formula	system	theory	¹⁴N isotropic hyperfine coupling constant [MHz]	¹⁴N dipolar HFCC A<sub>dip</sub> (A∥ = A<sub>iso</sub> + 2A_dip) [MHz]	e²Qq/h (¹⁴N) [MHz]	integrated spin magnetization in the atom's Voronoi volume [electrons]
β-silicon nitride	Mg–O complex (Mg<sub>Si</sub>–O<sub>N</sub>), charge 0, spin 1/2, on the N site with 3 Si at a mean 1.74 Å, about C1 symmetry, nucleus: N with 3 Si at 1.74 to 1.77 Å, 2.85 Å from the atom with the most spin	PBEsol on HSE06 geometries	4.47	5.64	-1.22	0.107